First-principles data

compound, symmetry, system, method, remark, result
the reaction Rh(Cp)* → Rh(cyclo[CCHCHCHCH])* + H* on Si-terminated MnP-type RhSi(011) (axes b < a < c) precovered with 15.2 Si per nm², -, 1.58 nm² cell, rev-vdW-DF2, this method missed its lab check on clean surfaces' barriers; the surface itself rearranges, "E_TS − E_IS, with the adsorbed reactant as initial state 1.36 eV"
InGaZnO4 with an amorphous structure, -, "In atom (neighbours O at 2.10, 2.10, 2.16, 2.17, 2.21 and 2.45 Å; nearest metal Ga at 3.06 Å; 5.3 Å from the defect) at an O vacancy with one H 4.1 Å away (charge 0; as H on metal; the missing O was bonded to 2 In, 1 Ga and 1 Zn; the metals nearest to the vacant site are In at 1.9 Å, In at 2.1 Å, Zn at 2.2 Å, Ga at 3.3 Å and Ga at 3.4 Å)", LAK on r2SCAN geometries, a learned potential made the glass; it may ionize in a larger cell; this form is never the stable one in HSE06, s-like net spin within the atom's PAW radius 0.004 electrons; p-projected spin density integrated over the atomic PAW sphere 0.001 electrons; net spin of d character in the atom's projector augmented-wave sphere 0.001 electrons
F-terminated α-cristobalite SiO2(101) (4.9 F/nm²), -, "N atom (bonded to 2 C and Sn, and to Si of the surface) of intact adsorbed Sn(NMe2)4, θ = 0.61 nm⁻²", r2SCAN on r2SCAN+rVV10 geometries, -, "net Bader charge of the nitrogen atom in the ground state -1.33 e; q_Bader(N) with the core hole (hole charge included) -1.24 e; ΔN_Bader of the adsorbate (core-hole state minus ground state, overestimates charge transfer) 0.13"
Si(100)-2×1 slab with the dangling bond of every dimer atom saturated by one H, -, "reaction Si-H* + Al(OiPr)3 → Si-Al(OiPr)2* + iPrOH (ligand exchange on a hydrogen-ended surface), simulation cell of area 1.18 nm²", RPBE//r2SCAN+rVV10, not checked against measurements, "overall E_a (max. rise from any state to a later state, incl. desorption) 1.45 eV"
amorphous indium gallium zinc oxide with an atomic ratio of In:Ga:Zn = 1:1:4, -, "In atom (with a share of the trapped electrons; neighbours O at 2.04, 2.10 and 2.16 Å; nearest metal In at 2.77 Å; 2.69 Å from the defect) at interstitial H (charge -1; as a hydroxyl; nearest metals Zn at 2.5 Å, Zn at 2.5 Å, In at 2.7 Å, Zn at 2.7 Å and Zn at 2.8 Å)", HSE06 ΔSCF on r2SCAN geometries, "not checked against measurements; a learned potential made the glass; metals trap two of the electrons, and in HSE06 such forms are almost never as stable as charge +1; includes a lasting rearrangement of the glass; without the cell's charged background, about 0.2 eV higher per unit of positive charge", XPS chemical shift ΔE_b of the In 3d level relative to its mean in the defect-free film -0.23 eV
Ti2N (dititanium nitride), P42/mnm, Pd interstitial migration, r²SCAN, -, m_Pd at the TS 0 μB; saddle-point relaxation volume 14.7 Å³; minimum Pd-Ti distance at the transition state 2.24 Å; minimum Pd-N distance at the transition state 2.57 Å
amorphous indium gallium zinc oxide with an atomic ratio of In:Ga:Zn = 3:2:1, -, "O atom (bonded to 1 In and 2 Ga; 3.12 Å from the defect) at interstitial H (charge +1; as a hydroxyl; nearest metals Ga at 2.5 Å, In at 2.7 Å, Zn at 2.8 Å, Ga at 3.1 Å and In at 3.1 Å)", LAK on r2SCAN geometries, such values missed their lab check; a learned potential made the glass; includes a lasting rearrangement of the glass, ¹⁷O quadrupole coupling constant (C_Q) 3.57 MHz
adlayer of tmeda on Al-terminated NiAl(100), -, "1.49 nm² cell, tmeda: tetramethylethylenediamine", RPBE//rev-vdW-DF2, not checked against measurements; lies above a mixture of thinner and denser layers in rev-vdW-DF2, mean adsorption energy per adsorbate at 2.0 per nm² (negative values mean binding) 0.37 eV
the gas-phase dissociative ionization e⁻ + TiCl(NMe2) → TiCl + NMe2⁺ (rearranged) + 2 e⁻, -, -, B2GP-PLYP-D3(BJ)//ωB97X-D3(BJ), not checked against measurements, reaction threshold energy from thermochemistry at 0 K 9.37 eV
amorphous-phase Y2Si2O7, -, "reaction Si-O + NH3 → Si-NH2 + H-O of one molecule with one Si-O bond, after reaction, 1.64 Å bond chosen as representative, attacked SiO_4 site, leaving O bound to 1 Si and 2 Y at 121° and 128° to the reacting bond", r2SCAN+rVV10, a learned potential made the glass; other bonds change too, Bader atomic charge Q of the attacked silicon centre 3.18 e; net Bader charge on the departing O -1.32 e; QTAIM charge of the molecule's N atom -1.66 e; Bader charge q(H) of the transferred atom 0.59 e
"Ge-substituted GaP (F-43m, 1.56% Ge occupancy on the P site, 3.9×10²⁰ cm⁻³)", -, "periodically repeated neutral dopants, lattice constants fixed at the undoped r2SCAN values, no SOC", r²SCAN, not checked against measurements, "shift of the valence band maximum on doping, referenced to the host atomic cores 0.145 eV; spectral weight retained by the valence band edge 79 %; Ge character of the VBM 8.8 %; ΔE_C on doping (host-core aligned) 0.023 eV; retained spectral weight at the conduction band minimum (CBM) 99 %; germanium character of the conduction band edge 0.2 %"
homogeneous gas-phase protolytic reaction between Nb(CH3)3Cl2 and CH3OH producing Nb(CH3O)(CH3)2Cl2 and CH4, -, -, ωB97M-V//ωB97X-D3(BJ), -, Eckart tunnelling correction κ for the highest-energy TS at 100 °C 3.2; Eckart tunnelling correction κ for the highest-energy TS at 200 °C 2; Eckart tunnelling correction κ for the highest-energy TS at 300 °C 1.6; Eckart tunnelling correction κ for the highest-energy TS at 400 °C 1.4